DFT results

With HISS, we obtain for hexagonal Ti₂CoGa₃(101̄0) (space group #194) (4.3-Å-thick slab) a net spin moment of 0.8 Bohr magnetons per atom. Calculations on tetragonal Ga₂BAs₃(100) (space group #119) (9.4-Å-thick slab) with hybrid DFT (HSE06) yield a computed energy gap of 0.5 eV. Calculations on Ga2SbAs (space group Cmmm) with DFT (r2SCAN) yield a computed energy gap of 0.3 eV. Experimentally, GaAs0.5Sb0.5 (alloy, F-43m) has a band gap of 0.81 eV. Calculations on Cd8Zn2SeS7Te2 (space group C2) with DFT (r2SCAN) yield an average nearest-neighbor distance around S (CN = 4) of 2.521 Å and an average nearest-neighbor distance around Se (CN = 4) of 2.572 Å. With r2SCAN+SOC, we obtain for a neutral In vacancy in Ba3In3Ga2 (space group P63/mmc) (32-atom cell, from the pure elements) (remark: doubtful: it includes the strain energy of another functional's geometry) an energy of formation of 1.7 eV. With hybrid DFT (HSE06), we obtain for a neutral O interstitial in ScIn2AlN4 (space group R-3m) (32-atom cell) a computed maximum bandgap in the neighbourhood of the Fermi energy of 2.676 eV and a computed gap between the highest occupied and lowest unoccupied levels of 2.676 eV. With r2SCAN0, we obtain for a V_S[0] center (site 1 of 5) in rhombohedral ordered Mg₀.₂Hg₀.₄Zn₀.₄S (space group #160) (30 atoms/cell) a computed maximum bandgap in the neighbourhood of the Fermi energy of 2.031 eV and a computed gap between the highest occupied and lowest unoccupied levels of 2.031 eV. Calculations on a V_N[0] center (5-fold site) in tetragonal Hf₄N₅ (space group #87) (36 atoms/cell) with HSE12 yield a density of states N(E) averaged over approximately EF ± 0.4 eV of 0.158 states/eV per atom. With DFT (r2SCAN), we obtain for a V_Si[0] center (site 3 of 5) in rhombohedral Ge₄Si₇C (space group #146) (24 atoms/cell) (remark: doubtful: the moment doesn't fit the electron count, so bands are partly filled on this k-mesh) a net μ_spin per cell of 0.703 Bohr magnetons and a maximum spin magnetic moment on a single atom of 0.222 Bohr magnetons. With r2SCAN+D3(BJ)-ATM, we obtain for a Sn_P center in rhombohedral SrIn₂P₂ (space group #166) (1 of 14 replaced) (remark: doubtful) a ΔE_sub of 1.7 eV. Calculations on orthorhombic Y₂CuTe(100) (space group #63) (8.1-Å-thick slab) with DFT (PBEsol) yield an E_vac − EF of 3.3 eV. With r2SCAN+rVV10, we obtain for Pb2TaRuO6 (space group R-3) (remark: doubtful: it includes the strain energy of another functional's geometry) a ΔEf of -1.9 eV atom⁻¹. Calculations on a two-dimensional (2D) nanosheet of Ge₂Si₁₀H₃ (fluorine replacing the outermost hydrogen) with sX-LDA yield an IP of 7.5 eV. Calculations on rhombohedral Zr₃N(101̄0) (space group #167) (8.1-Å-thick slab) with DFT (r2SCAN) yield an E_vac − EF of 3.0 eV. Calculations on hexagonal Y₃MnAl₃Si₂ (space group #189) with TM (remark: not the ground state; doubtful: it includes the strain energy of another functional's geometry) yield a ΔEf of -0.7 eV atom⁻¹. With PET-OMat-S (machine-learned potential), we obtain for MgCuP (space group P-62m) an elastic modulus C44 of 37.38 GPa, a ν (Hill average) of 0.284, a longitudinal sound speed in the polycrystalline material of 5.991 km s⁻¹, a transverse wave speed cT in a polycrystalline solid of 3.293 km s⁻¹ and a Debye temperature (elastic) of 444.5 K. With DFT (r2SCAN), we obtain for tetragonal Sc₄ZrRh₅ (space group #123) a ΔEf of -1.0 eV atom⁻¹. Calculations on the (100) surface of Ba2MgP2 (space group Cmc21) (8.9 Å film) with r2SCAN+SOC (remark: doubtful: it includes the strain energy of another functional's geometry) yield a γ_surf of 0.9 J m-2. Calculations on a Zn_In center (next to 4 P) in tetragonal ordered In₀.₈Al₀.₂P₀.₈As₀.₂ (space group #119) (Zn doping level: 25%) with DFT (r2SCAN) yield a cell length a of 4.058 Å, a c of 28.98 Å, a ⟨d⟩ from the doped site to its 4 NNs of 2.389 Å and a relative change in volume per atom of -4.976 %. Calculations on triclinic Rb₉BaCu₂Sb₄ (space group #1) (intermediate defect pair) with DFT (PBEsol) yield a shortest Ba–Ba distance of 4.165 Å. Calculations on the (110) surface of TiTa4W5 (space group P4/mmm) (4.5 Å film) with DFT (r2SCAN) yield an E_vac − EF of 4.7 eV. Calculations on tetragonal MgZn₂Te₃(100) (space group #119) (10.9-Å-thick slab) with DFT (PBEsol) yield an electron affinity χ of 3.5 eV. Calculations on a V_Mg[0] center in monoclinic MgCd₂SeTe₂ (space group #5) (24-atom supercell, referenced to the pure elements) with hybrid DFT (HSE06) (remark: doubtful: it includes the strain energy of another functional's geometry) yield an energy of formation of 3.9 eV. With TASK, we obtain for tetragonal Ba₄SnS₅ (space group #87) (remark: doubtful) a reflectivity R(λ = 589 nm) of 19.04 % and an absorption index k at 589 nm of 0.002. With PET-OMAD-S (machine-learned potential), we obtain for monoclinic ZrAlNb₂C₃ (space group #8) a compression modulus of 181 GPa. With rSCAN, we obtain for a Ti_Ta center (5-fold site) in monoclinic KTO (KTaO₃) (space group #12) (Ti doping level: 25%) a net μ_spin per cell of 1 Bohr magnetons and a maximum spin magnetic moment on a single atom of 0.313 Bohr magnetons. With DFT (PBEsol), we obtain for tetragonal MgAu₇Al₂ (space group #139) (remark: without LO-TO splitting) a highest Γ-point phonon frequency of 300 cm^-1. With DFT (LDA), we obtain for monoclinic Pd₂Au₂AgCu₂ (space group #12) (remark: doubtful: it includes the strain energy of another functional's geometry) a ΔEf of -0.1 eV atom⁻¹. With DFT (r2SCAN), we obtain for cubic TiFeCuAl (space group #216) a cell length a of 5.880 Å. With DFT (PBEsol), we obtain for the (100) surface of CoPtNi2 (space group I-4m2) (5.4 Å film) an E_vac − EF of 5.1 eV. With MACE-MPA-0 (machine-learned potential), we obtain for rhombohedral Cd₂HgO₃ (space group #166) an atomic volume of 16 A^3/atom. With DFT (PBEsol), we obtain for the (10-10) surface of TaNiSi (space group P-62m) (5.3 Å film) a γ_surf of 3.1 J m-2.